{"formula": "VRb2Cl3F", "sg": "#71", "xc": "mBEEF", "remark": "not the ground state", "calculated energy gap [eV]": 1.41}
{"formula": "AuPt2Mg3", "sg": "#123", "xc": "PET-OMat-S (machine-learned potential)", "elastic modulus C44 [GPa]": 65.88, "Poisson's ratio from the Hill-averaged bulk and shear moduli": 0.323, "longitudinal wave velocity of the polycrystalline aggregate [km s⁻¹]": 3.869, "S-wave velocity of the polycrystalline material [km s⁻¹]": 1.978, "Debye temperature ΘD from the average sound velocity [K]": 259.0}
{"formula": "InSc2Al", "sg": "#47", "xc": "r2SCAN", "minimum optical phonon frequency ω_min at the Γ point (imaginary modes negative) [1/cm]": 130.4, "λep": 0.230, "electron mean free path at 300 K [nm]": 6.303}
{"formula": "Ba2SiGeO6", "sg": "#4", "xc": "MACE-MPA-0 (machine-learned potential)", "volume per atom [Å3/atom]": 17.3}
{"formula": "RuBe2H6", "sg": "#225", "xc": "RPA@r2SCAN", "formation energy per atom [eV atom⁻¹]": 0.19}
{"formula": "L12 trinickel silicide", "case": "+1% strain applied along the [110] axis", "xc": "r2SCAN", "ρ [g/cm3]": 8.117, "average nearest-neighbor distance ⟨dNN⟩ [Å]": 2.448, "shortest bond length from Ni to its first coordination sphere [Å]": 2.448, "largest Ni–ligand distance in the first coordination shell [Å]": 2.474, "mean strain normal to the load axis [%]": -0.279, "experiment": "unstrained Ni3Si (Cu3Au type, Pm-3m): density = 7.905 g/cm³"}
{"formula": "AlInSb2", "sg": "#115", "xc": "PET-MAD-S 1.6+D3(BJ) (machine-learned potential)", "minimum optical phonon frequency ω_min at the Γ point (imaginary modes negative) [1/cm]": 39.19}
{"formula": "SnSr4Te5", "sg": "#139", "case": "uniaxial ε_[001] = +1.5%, ε⊥ = 0", "xc": "SG4", "strain energy Es [meV atom⁻¹]": 2.061, "axial stress under uniaxial loading (tensile positive) [GPa]": 1.253}
{"formula": "VRuHfSi2", "sg": "#119", "xc": "MACE-MPA-0 (machine-learned potential)", "bulk modulus B0 [GPa]": 183}
{"formula": "RhLiAg2H6", "sg": "#225", "xc": "vdW-DF3-opt1", "formation energy per atom [eV atom⁻¹]": -0.02}
{"formula": "Sr2BiInS5", "sg": "Cmc21", "xc": "PET-OMat-S+D3(BJ) (machine-learned potential)", "Debye temperature ΘD from the average sound velocity [K]": 253.9}
{"formula": "RhLaCa2Sr", "sg": "#123", "xc": "r2SCAN+rVV10", "formation energy per atom [eV atom⁻¹]": -0.27}